## KIrS$_{2}$ [P$\bar{3}$m1], (11$\bar{2}$0) surface plane, t$_{film}$ = 11.0 Å
MS-PBEl results
electron affinity: 2.6 eV

## Sr$_{3}$SSe$_{2}$ [Immm], (010) surface plane, t$_{film}$ = 6.1 Å
WC results
electron affinity: 1.6 eV

## Cs$_{2}$MgCl$_{4}$ [I4/mmm], (100) surface plane, t$_{film}$ = 12.6 Å
DFT-r2SCAN results
electron affinity: 1.1 eV

## silver orthosilicate (Ag$_{4}$SiO$_{4}$) [P4$_{2}$/n], (001) surface plane, t$_{film}$ = 7.0 Å
vdW-DF3-opt2 results
electron affinity: 6.1 eV

## ordered CdS$_{0.5}$Se$_{0.5}$ [I4$_{1}$/amd], (110) surface plane, t$_{film}$ = 3.9 Å
DFT-HSE06 results
remark: doubtful: this k-mesh is coarse for a metal
electron affinity: 4.0 eV

## Mg2CdZnO4 [Cm], (010) surface, 6.7 Å film
r2SCAN+rVV10 results
electron affinity: 3.7 eV

## cadmium metastannate (CdSnO$_{3}$) [P2$_{1}$/m], (010) surface plane, t$_{film}$ = 11.4 Å
DFT (LDA) results
electron affinity: 5.4 eV

## trizirconium tetranitride (Zr$_{3}$N$_{4}$) [R$\bar{3}$m], (11$\bar{2}$0) surface plane, t$_{film}$ = 6.8 Å
DFT-r2SCAN results
electron affinity: 2.3 eV

## CaY2Se4 [Imma], (110) surface, 8.7 Å film
DFT-HSE06 results
electron affinity: 3.2 eV

## Sr$_{2}$Ca$_{2}$SbBiO [I4mm], (100) surface plane, t$_{film}$ = 9.5 Å
DFT (LDA) results
electron affinity: 1.9 eV

## ScAlCl$_{6}$ [R3], nanosheet, 2-layer stack
r2SCAN+D3(BJ) results
electron affinity: 4.0 eV

## ordered MgSe$_{0.8}$Te$_{0.2}$ [I$\bar{4}$m2], (100) surface plane, t$_{film}$ = 8.6 Å
rVV10 results
electron affinity: 3.7 eV

## AlPSiS, nanosheet
r2SCAN+D4 results
remark: doubtful
electron affinity: 4.3 eV

## ordered Sr$_{0.8}$Ca$_{0.2}$O [I4/m], (001) surface plane, t$_{film}$ = 10.1 Å
DFT (LDA) results
electron affinity: 1.4 eV

## zirconium(IV) sulfide (ZrS$_{2}$), Se atom occupying a S lattice site in a sheet, 2.08% Se doping
DFT-PBEsol results
electron affinity: 5.4 eV

## Sr2In2O5, (100) film, about 14 Å thick (on the ordered crystal's own axes), with Pb for the outermost Sr
DFT-PBEsol results
electron affinity: 3.1 eV